DFT results

compound; case; theory; mean coordination bond length ⟨Mn–N(amine)⟩ [Å]; mean d(Mn–OH, alcohol) [Å]; average Mn–O distance to the coordinated water molecules [Å]; number of hydrogen bonds donated to outer-sphere water molecules; number of hydrogen bonds donated to the solute by outer-shell water molecules
[Mn(C2H7NO)2(H2O)2]²⁺(aq); "octahedral, sextet, ligand bound by 2 alcohol OH and 2 amine N, protonated at coordinated alcohol O ×2; ligand, in any protonation state: ethanolamine"; B3LYP-D4/C-PCM with 12 explicit outer waters; 2.240; 2.277; 2.220; 7; 2